Task: estimate the RPBE result for a 4-atom Ni cluster on θ-TaN(0001), with a full layer of NH in the places of the next N (unreacted with the surface) (remark: the same calculation in r2SCAN+rVV10 missed its lab check; rests on an intact structure that is metastable against reacting with the surface; the flat form may be barely stable, or a saddle; an idealized termination).
Answer: total energy difference, heaped or upright configuration minus flat-lying configuration -0.61 eV

Task: estimate the rev-vdW-DF2 result for rhenium cluster (n = 3) on a monolayer MoS₂ support (unreacted on the surface) (remark: the same calculation in r2SCAN+rVV10 missed its lab check; rests on an intact structure that is metastable against reacting with the surface).
Answer: total energy difference, heaped or upright configuration minus flat-lying configuration -0.94 eV

Q: What does DFT (PBEsol) give for a 3-atom Sb cluster on the hydroxylated m-HfO₂ (1̄11) surface, with terminal and bridging OH coverages of 2.3 and 2.3 nm⁻² (unreacted on the surface) (remark: the same calculation in r2SCAN+rVV10 missed its lab check)?
A: The total energy difference, heaped or upright configuration minus flat-lying configuration is 0.04 eV.

Q: What does r2SCAN+rVV10 give for Mg cluster with 4 atoms on Ti(0001) (unreacted on the surface) (remark: this method missed its lab check; a larger cell may hold a lower, longer shape; the slab's magnetism may be an artefact; the heaped form may be barely stable, or a saddle)?
A: The total energy difference, heaped or upright configuration minus flat-lying configuration is 1.29 eV.

Q: What does DFT (PBEsol) give for a supported Au_6 cluster on bare RuAl(110) (unreacted on the surface) (remark: the same calculation in r2SCAN+rVV10 missed its lab check; a larger cell may hold a lower, longer shape)?
A: The total energy difference, heaped or upright configuration minus flat-lying configuration is 0.22 eV.

Q: What does DFT (PBEsol) give for the Nb_n cluster (n = 5) on a clean wurtzite ZnO(101̄0) slab (unreacted on the surface) (remark: the same calculation in r2SCAN+rVV10 missed its lab check; a larger cell may hold a lower, longer shape; rests on an intact structure that is metastable against reacting with the surface; the flat form isn't level)?
A: The total energy difference, heaped or upright configuration minus flat-lying configuration is -0.56 eV.

Q: What does HSE06+D3(BJ)//r2SCAN+rVV10 give for 6-atom Mg nanocluster on ML h-BN (unreacted on the surface) (remark: the same calculation in r2SCAN+rVV10 missed its lab check; a larger cell may hold a lower, longer shape)?
A: The total energy difference, heaped or upright configuration minus flat-lying configuration is -0.26 eV.

Task: estimate the rev-vdW-DF2 result for a 2-atom Ta cluster on α-cristobalite SiO2(101) with 2.4 OSiMe3 and 2.4 OH per nm² (unreacted with the surface) (remark: the same calculation in r2SCAN+rVV10 missed its lab check; may include a change of the surface itself; an atom lies within the surface; rests on an intact structure that is metastable against reacting with the surface; the flat form isn't level).
Answer: total energy difference, heaped or upright configuration minus flat-lying configuration 0.58 eV

Q: What does rev-vdW-DF2 give for a supported Mg_3 cluster on bare AlN(101̄0) (unreacted on the surface) (remark: the same calculation in r2SCAN+rVV10 missed its lab check)?
A: The total energy difference, heaped or upright configuration minus flat-lying configuration is 0.19 eV.

Q: What does DFT (PBEsol) give for a 4-atom Bi cluster on β-Si₃N₄(101̄0) with 4.5 NH₂ and 4.5 NH per nm² (unreacted on the surface) (remark: the same calculation in r2SCAN+rVV10 missed its lab check)?
A: The total energy difference, heaped or upright configuration minus flat-lying configuration is -1.24 eV.

Q: What does DFT (PBEsol) give for Bi cluster with 5 atoms on Ir(111) (unreacted on the surface) (remark: the same calculation in r2SCAN+rVV10 missed its lab check; a larger cell may hold a lower, longer shape)?
A: The total energy difference, heaped or upright configuration minus flat-lying configuration is 2.96 eV.

Task: estimate the HSE06+D3(BJ)//r2SCAN+rVV10 result for a 4-atom Mg cluster on 4H-SiC(0001), with one H on each top Si atom (unreacted with the surface) (remark: the same calculation in r2SCAN+rVV10 missed its lab check; a larger cell may hold a lower, longer shape; the flat form may be barely stable, or a saddle).
Answer: total energy difference, heaped or upright configuration minus flat-lying configuration -0.07 eV

Task: estimate the DFT (PBEsol) result for Re cluster with 6 atoms on Mo(110) (unreacted on the surface) (remark: the same calculation in r2SCAN+rVV10 missed its lab check).
Answer: total energy difference, heaped or upright configuration minus flat-lying configuration 0.96 eV

Q: What does HSE06+D3(BJ)//r2SCAN+rVV10 give for Rh_4 cluster on the bare (0001) surface of hexagonal La₂O₃ (unreacted on the surface) (remark: the same calculation in r2SCAN+rVV10 missed its lab check; the program warned about an electronic state)?
A: The total energy difference, heaped or upright configuration minus flat-lying configuration is -0.03 eV.

Task: estimate the r2SCAN+rVV10 result for a cluster of 6 Fe atoms on Si(111) with each top Si atom bonded to one CH₃ (unreacted on the surface) (remark: this method missed its lab check; may include a change of the surface itself; an atom lies within the surface; the lowest form lies wholly beneath the top layer; rests on an intact structure that is metastable against reacting with the surface; the flat form may be barely stable, or a saddle; its magnetic state differs between methods; the flat form isn't level).
Answer: total energy difference, heaped or upright configuration minus flat-lying configuration -0.45 eV

Task: estimate the HSE06+D3(BJ)//r2SCAN+rVV10 result for Sb_4 cluster on hydroxylated α-Al₂O₃(0001) with 15.3 bridging OH groups per nm² (unreacted on the surface) (remark: the same calculation in r2SCAN+rVV10 missed its lab check; the flat form isn't level).
Answer: total energy difference, heaped or upright configuration minus flat-lying configuration -1.63 eV

Task: estimate the DFT (PBEsol) result for Mn_n (n = 4) on O-precovered Ru(0001) (¼ ML O in hcp hollows, 2×2 periodicity) (unreacted on the surface) (remark: the same calculation in r2SCAN+rVV10 missed its lab check; a larger cell may hold a lower, longer shape; rests on an intact structure that is metastable against reacting with the surface).
Answer: total energy difference, heaped or upright configuration minus flat-lying configuration 1.34 eV

Q: What does RPBE give for a 6-atom In cluster on bare C54-TiSi2(001) (unreacted with the surface) (remark: the same calculation in r2SCAN+rVV10 missed its lab check; the thin slab distorts; the surface is metastable, as it has a lower form)?
A: The total energy difference, heaped or upright configuration minus flat-lying configuration is -0.05 eV.

Q: What does DFT (PBEsol) give for a 5-atom In cluster on clean beta-phase Mo₂N(001) (unreacted on the surface) (remark: the same calculation in r2SCAN+rVV10 missed its lab check)?
A: The total energy difference, heaped or upright configuration minus flat-lying configuration is 0.58 eV.

Task: estimate the rev-vdW-DF2 result for aluminum cluster (n = 3) on a monolayer MoTe₂ support (unreacted on the surface) (remark: the same calculation in r2SCAN+rVV10 missed its lab check; the heaped form may be barely stable, or a saddle).
Answer: total energy difference, heaped or upright configuration minus flat-lying configuration 0.34 eV

Q: What does rev-vdW-DF2 give for a supported Bi_3 cluster on bare GaN(101̄0) (unreacted on the surface) (remark: the same calculation in r2SCAN+rVV10 missed its lab check)?
A: The total energy difference, heaped or upright configuration minus flat-lying configuration is 1.27 eV.

Task: estimate the DFT (PBEsol) result for a supported Mg_6 cluster on bare MgO(100) (unreacted on the surface) (remark: the same calculation in r2SCAN+rVV10 missed its lab check; a larger cell may hold a lower, longer shape).
Answer: total energy difference, heaped or upright configuration minus flat-lying configuration 0.09 eV

Task: estimate the rev-vdW-DF2 result for a supported Bi_5 cluster on bare InP(110) (unreacted on the surface) (remark: the same calculation in r2SCAN+rVV10 missed its lab check; may include a change of the surface itself).
Answer: total energy difference, heaped or upright configuration minus flat-lying configuration 0.08 eV

Q: What does DFT (PBEsol) give for a 2-atom Re cluster on bare GaAs(110) (unreacted with the surface) (remark: the same calculation in r2SCAN+rVV10 missed its lab check; may include a change of the surface itself; an atom lies within the surface; rests on an intact structure that is metastable against reacting with the surface; the flat form isn't level)?
A: The total energy difference, heaped or upright configuration minus flat-lying configuration is 0.35 eV.

Task: estimate the DFT (PBEsol) result for Nb_5 cluster on TiN(111) with O at 100% of the next-layer N sites (unreacted on the surface) (remark: the same calculation in r2SCAN+rVV10 missed its lab check; a larger cell may hold a lower, longer shape; an idealized termination; the flat form isn't level).
Answer: total energy difference, heaped or upright configuration minus flat-lying configuration -0.88 eV

Task: estimate the RPBE result for a supported Al_4 cluster on bare TiC(100) (unreacted on the surface) (remark: the same calculation in r2SCAN+rVV10 missed its lab check).
Answer: total energy difference, heaped or upright configuration minus flat-lying configuration 1.31 eV

Q: What does RPBE give for a 4-atom Pt cluster on Rh(111) (unreacted with the surface) (remark: the same calculation in r2SCAN+rVV10 missed its lab check; a larger cell may hold a lower, longer shape)?
A: The total energy difference, heaped or upright configuration minus flat-lying configuration is 0.78 eV.

Task: estimate the HSE06+D3(BJ)//r2SCAN+rVV10 result for a 4-atom Rh cluster on bare monoclinic ZrO2(-111) (unreacted with the surface) (remark: the same calculation in r2SCAN+rVV10 missed its lab check).
Answer: total energy difference, heaped or upright configuration minus flat-lying configuration -0.65 eV

Task: estimate the rev-vdW-DF2 result for zinc cluster (n = 3) on a monolayer WS₂ support (unreacted on the surface) (remark: the same calculation in r2SCAN+rVV10 missed its lab check; the heaped form may be barely stable, or a saddle).
Answer: total energy difference, heaped or upright configuration minus flat-lying configuration 0.28 eV

Task: estimate the RPBE result for a supported Al_4 cluster on bare RuO₂(110) (unreacted on the surface) (remark: the same calculation in r2SCAN+rVV10 missed its lab check; a larger cell may hold a lower, longer shape; rests on an intact structure that is metastable against reacting with the surface; the slab's magnetism may be an artefact).
Answer: total energy difference, heaped or upright configuration minus flat-lying configuration 0.71 eV

Q: What does RPBE give for Zn cluster with 3 atoms on Cu(100) (unreacted on the surface) (remark: the same calculation in r2SCAN+rVV10 missed its lab check)?
A: The total energy difference, heaped or upright configuration minus flat-lying configuration is 0.74 eV.

Task: estimate the HSE06+D3(BJ)//r2SCAN+rVV10 result for a 1T-SnS₂-monolayer-supported Ag2 cluster (unreacted on the surface) (remark: the same calculation in r2SCAN+rVV10 missed its lab check; the program warned about an electronic state).
Answer: total energy difference, heaped or upright configuration minus flat-lying configuration 0.34 eV